{"compound": "ZnTe", "space_group": "F-43m", "system": "C on Te's site", "method": "HSE06 hybrid DFT", "distance from the C atom to its nearest neighbour, Zn (charge 0) [Å]": 1.99, "displacement of the C atom from the lattice site (charge 0) [Å]": 0.62, "distance from the C atom to its nearest neighbour, Zn (charge -1) [Å]": 1.97, "displacement of the C atom from the lattice site (charge -1) [Å]": 0.01}